Simulation summary

HSE06 predicts that a neutral Se antisite on the Ge site in Cu₂HgGeSe₂Te₂ (space group Fmm2) (simulation box of 32 atoms) has an electronic DOS in a window of about ±0.4 eV centered on the Fermi energy of 0.106 states/eV per atom.
PBEsol predicts that a neutral Ru antisite on the Y site in LaYRu₄ (space group F4̄3m) (simulation box of 24 atoms) has an electronic DOS in a window of about ±0.4 eV centered on the Fermi energy of 1.427 states/eV per atom.
PBEsol gives neutral H in an interstitial position in In₃Al₄As₇ (space group Cm) (42-atom supercell, referenced to the pure elements) a formation energy of 1.37 eV.
r²SCAN predicts that the Al₂VO₅ (001) surface (space group Cmcm) (4.8-Å-thick slab) has a computed band-gap energy of 0.25 eV.
HSE06+SOC predicts that Mn replacing Cd in stannite Cu₂CdGeTe₄ (1 out of 5) has a computed maximum bandgap in the neighbourhood of the Fermi energy of 0.594 eV, a computed ε(lowest unoccupied) − ε(highest occupied) of 0.594 eV, a net spin magnetisation per cell of 4.996 μ_B, a maximum local spin moment of 4.476 μ_B and a largest orbital moment magnitude on any atom of 0.018 μ_B.
SOGGA11 gives TaVCo (space group Ima2) a formation energy from the elements of -0.17 eV/atom.
LDA predicts that the (010) surface of Sr2Ag2ZrS5 (space group C2/m) (7.7 Å film) has an IP of 5.63 eV.
r²SCAN predicts that the Au₈AgZn₆ (0001) surface (space group R3̄) (10.6-Å-thick slab) has an E_surf of 0.78 J m⁻².
r²SCAN gives La replacing Ba in ordered Ba₀.₅Sr₀.₅Zn (space group R3m) (1 out of 7) an electronic DOS in a window of about ±0.4 eV centered on the Fermi energy of 0.947 states/eV per atom.
r²SCAN predicts that Ir replacing Co in NbCo₄Cu (space group F4̄3m) (1 out of 16) has an electronic DOS in a window of about ±0.4 eV centered on the Fermi energy of 0.881 states/eV per atom, a degree of spin polarisation around E_F of -45.86 %, a net spin magnetisation per cell of 20.68 μ_B and a maximum local spin moment of 1.690 μ_B.
r²SCAN gives V₃WMn₄ (space group Pmmm) an electronic DOS in a window of about ±0.4 eV centered on the Fermi energy of 0.581 states/eV per atom.
r2SCAN+rVV10 gives LuPdAl (space group P6̄2m) a formation energy from the elements of -0.91 eV/atom.